compound, space group, case, theory, remark, E_form [eV]
Na4CdAs2, "R-3m, rhombohedral", "neutral vacant Na site (9-fold site), 28-atom cell, from the pure elements", optPBE-vdW, doubtful: it includes the strain energy of another functional's geometry, 1.58
Sr4RuFeO8, "Cmmm, orthorhombic", "neutral vacant O site (next to 1 Fe), 28-atom cell, from the pure elements", HSE06, doubtful: it includes the strain energy of another functional's geometry, 2.60
LaRhSn3, "I4mm, tetragonal", "neutral vacant La site, 25-atom cell, from the pure elements", optB88-vdW, doubtful: it includes the strain energy of another functional's geometry, 2.71
Pt9Sn2Bi, P4/mmm, "neutral C interstitial, 24-atom cell, from the pure elements", PET-OMat-S (machine-learned potential), -, 2.53
La3Pt2NiIn3, "P31m, trigonal", "neutral In self-interstitial, 27-atom cell, from the pure elements", PBEsol, -, 2.75
PtCuZn3Sn2, "P6_3/mmc, hexagonal", "neutral vacant Sn site, 42-atom cell, from the pure elements", SevenNet-0 (machine-learned potential), -, 0.79
CaZnIn, P31m, "neutral In-on-Zn antisite, 27-atom cell, from the pure elements", r2SCAN+rVV10, -, -0.55
Sb2S3, -, "neutral vacant S site (site 2 of 3) in a sheet, 30-atom cell, S-rich", PBEsol, -, 0.99
TiSnS4, P-3m1, "neutral Ti-on-Sn antisite, 36-atom cell, from the pure elements", r2SCAN, doubtful: it includes the strain energy of another functional's geometry, -2.61
CaIn2Bi, "P4/mmm, tetragonal", "neutral vacant In site, 32-atom cell, from the pure elements", r2SCAN+D3(BJ), doubtful, 0.51
CdSnBi2, I-42d, "neutral Sn vacancy, 32-atom cell, from the pure elements", PET-MAD-S 1.6 (machine-learned potential), -, 1.68
Sr3RhIn3Sn2, "P31m, trigonal", "neutral vacant Sr site, 27-atom cell, from the pure elements", SevenNet-l3i5 (machine-learned potential), -, 2.24
Pd4Au, "Immm, orthorhombic", "neutral Pd on the Au site, 35-atom cell, Pd-rich", r2SCAN+SOC, doubtful: it includes the strain energy of another functional's geometry, 0.02
Cd6SSe2Te3, Pmm2, "neutral Te-on-Cd antisite (site 1 of 4), 24-atom cell, from the pure elements", r2SCAN, -, 2.89
SnZrNb2S8, "P2/m, monoclinic", "neutral Sn on the Nb site (site 2 of 2), 24-atom cell, from the pure elements", HSE06+D3(BJ), doubtful: it includes the strain energy of another functional's geometry, 1.62
Au2Cu4Sn5Bi, "P3m1, trigonal", "neutral vacant Cu site (next to 3 Bi, 2 Cu and 3 Sn), 36-atom cell, from the pure elements", PBEsol, -, 0.18